r2SCAN run on (101̄4) Y₂NS surface in R3̄m finished: work function = 2.03 eV
r2SCAN+rVV10 run on (213̄0) ordered Ga₀.₂₅Al₀.₇₅As surface in P6₃mc finished: surface energy = 1.04 J/m²